formula & space group & functional & result \\
\hline
beta-HfNBr & R-3m & r²SCAN+rVV10 & rms displacement along one axis at 0 K (Hf) 0.028 Å; rms displacement along one axis at 0 K (N) 0.049 Å; rms displacement along one axis at 0 K (Br) 0.042 Å \\
foordite tin niobate & - & DFT-r2SCAN & rms displacement along one axis at 0 K (Sn) 0.040 Å; rms displacement along one axis at 0 K (Nb) 0.032 Å; rms displacement along one axis at 0 K (O) 0.058 Å \\